Within ωB97M-V//PBE0-D3(BJ) in PySCF, the gas-phase reaction SiH3(NMe2) + NH3 → SiH2(NH2)(NMe2) + H2 (remark: not checked against measurements; the barrier from the reactants' complex may be much higher) is found to have an apparent enthalpy barrier of the single step at 298 K, relative to infinitely separated reactants of 145.6 kJ/mol.

gaseous GaCl2Br (name: bromodichlorogallium) was studied in r2SCAN-D4//ωB97X-D3(BJ) (remark: not checked against measurements), where its adiabatic ionization potential equals 10.65 eV, its EA (vertical) equals 0.65 eV, its electron affinity (adiabatic) equals 2.06 eV and its VDE of the anion equals 3.25 eV.

Within r2SCAN on r2SCAN+rVV10 geometries, the reaction Si-CH3 + HBr → Si-Br + CH4 of one molecule with one Si-CH3 bond in organosilica glass (SiCOH) with Si:CH3 = 3:2 (model composition Si27C18O45H54) (attack on Si bonded to 3 O and 1 C, cleaving one 1.83 Å bond to C that carries 3 H and 1 Si, at 110°, 110° and 113° to that bond, site chosen for low TS energy) (remark: not checked against measurements; the glass is a bond-switching model) is found to have an encounter complex energy relative to the infinitely separated molecule and glass of -0.08 eV.

Within detailed balance with unit sticking on rev-vdW-DF2, AlHF2_ads on ruthenium (0001) (remark: this method missed its lab check on binding energies) is found to have a log10 of the rate constant for desorption in s⁻¹ at 200 °C of -8.3, a log10 of the rate constant for desorption in s⁻¹ at 300 °C of -4.0 and a log10 of the rate constant for desorption in s⁻¹ at 400 °C of -1.0.

Randomly distributed Ru vacancies in Al3Ru2 [I4/mmm] (c = 3.0/100 per lattice site, or 8% relative to Ru sites only, static ions, directional average) was studied in r2SCAN + Kubo-Greenwood on PBEsol geometries (remark: not checked against measurements), where its residual electrical resistivity equals 67.2 micro-ohm cm and its ρ_res/c (c = defect concentration) equals 22 μΩ cm per % of sites.

Within optB88-vdW//rev-vdW-DF2, the reaction AlH(N(CH3)3)* → Al(N(CH3)3)* + H* on Al-terminated RuAl(100) (remark: the same calculation in rev-vdW-DF2 missed its lab check) is found to have an activation energy (Ea) relative to the adsorbed reactant state of 0.90 eV.

Within LAK on r2SCAN geometries, an O atom (bonded to 3 In at 2.01 to 2.12 Å) in amorphous In2O3 (non-defective cell, melt-quench realization 4) (remark: such values missed their lab check; a learned potential made the glass) is found to have a ¹⁷O NMR quadrupolar coupling parameter C_Q of 3.73 MHz.

Mg migration by the vacancy mechanism in Cu [Fm-3m] (path: the lowest for long-range travel, on Cu's site, paired with a vacancy of Cu) was studied in PBEsol (remark: this method missed its lab check), where its migration energy Em at ΔV/V0 = -1.5% (hydrostatic) equals 0.855 eV, its migration energy Em at ΔV/V0 = +1.5% (hydrostatic) equals 0.807 eV, its diffusion barrier with -2% equibiaxial strain applied in the (111) plane (most favourable orientation) equals 0.882 eV, its diffusion barrier with +2% equibiaxial strain applied in the (111) plane (most favourable orientation) equals 0.817 eV, its Em under [100] uniaxial stress at -1% strain (most favourable orientation) equals 0.800 eV and its Em under [100] uniaxial stress at +1% strain (most favourable orientation) equals 0.790 eV.